compound  symmetry  theory  remark  result
HgRa2O2I2  C2/m, no. 12  r2SCAN + spin-orbit coupling  -  spin splitting of the valence band 0.00 meV; spin-splitting parameter α of the valence band 0.00 eV Å; conduction-band spin splitting 0.00 meV; spin-splitting parameter α of the conduction band 0.00 eV Å
NiBi3  Pnma  r2SCAN+rVV10  -  wavelength of the reflectance dip 540 nm; reflectivity at the dip 56 %
Sr2Rh6As5  I4/mmm  DFT (r2SCAN)  -  average imaginary part of the interband relative permittivity (800–2500 nm) 27
Cs4HTeBr  I4mm, no. 107  r2SCAN+rVV10  -  mean net atomic charge of Cs from Bader analysis 0.76 e; mean net atomic charge of H from Bader analysis -0.74 e; mean net atomic charge of Te from Bader analysis -1.46 e; mean net atomic charge of Br from Bader analysis -0.86 e
Bi2Sn3PdSr3  P-62m, no. 189  hybrid DFT (HSE06)  -  calculated band gap 0.0 eV
ZrHfSbP  P-3m1, no. 164  DFT (r2SCAN)  -  ρλ along the worst axis 51.6 ×10⁻¹⁶ Ω m²
ZnIr3Y3  Cmcm, no. 63  DFT (r2SCAN)  -  ΔEf -0.8 eV/atom
Ta2Nb9  C2/m  DFT (r2SCAN)  -  modulus of elasticity in shear 32.3 GPa; Young's modulus (Y) 91.5 GPa; Poisson ratio 0.42; density 10 g cm⁻³; hydrostatic bulk modulus 180 GPa; A^U 1.2
NpPd2K2Se4  C2/m, no. 12  r2SCAN+rVV10  -  magnetization M 0.3 μB per atom
SrNb3Se6  P63/mcm  r2SCAN+rVV10  -  plasma frequency 1.93 eV; RMS Fermi velocity 2.90 ×10⁵ m/s; product of electrical resistivity ρ and carrier mean free path λ 38.4 ×10⁻¹⁶ Ω m²; smallest principal plasma frequency 1.15 eV; maximum plasma energy ħω_p 2.22 eV; product of resistivity and electron mean free path along the most favourable axis 29.1 ×10⁻¹⁶ Ω m²
ZnNa2SiO4  Pc, no. 7  DFT (r2SCAN)  -  elastic tensor component C44 48.9 GPa; elastic tensor component C55 49.4 GPa; elastic tensor component C66 23.8 GPa; elastic tensor component C15 1.2 GPa; elastic tensor component C25 2.3 GPa; elastic tensor component C35 -2.3 GPa
Pd5NiSe8  F-43m, no. 216  DFT (r2SCAN)  metallic, and in good metals electrons carry most of the heat  Pugh's ratio B/G 4.60; longitudinal elastic wave velocity (vl) 4.21 km/s; transverse sound velocity 1.73 km/s; vm 1.95 km/s; Debye temp. 213 K; lower limit of lattice thermal conductivity 0.57 W/mK
NiRaIO6  P312, no. 149  DFT (r2SCAN)  -  nearest-neighbour bond length d(I–O) 1.89 Å; nearest-neighbour bond length d(Ni–O) 1.96 Å; nearest-neighbour bond length d(Ra–O) 2.75 Å
SnPbCl4  P21/c, no. 14  r2SCAN+rVV10  -  average volume per atom 29 Å3/atom
V2Cr2C3  C2/m  DFT (r2SCAN)  -  modulus of elasticity in shear 137 GPa; Young's modulus (Y) 334 GPa; Poisson ratio 0.22; density 5.84 g cm⁻³; hydrostatic bulk modulus 199 GPa; A^U 0.43
Ga2Zn7  P-31m, no. 162  DFT (r2SCAN)  -  ε1 at 633 nm -35; imaginary dielectric function ε2(633 nm) 12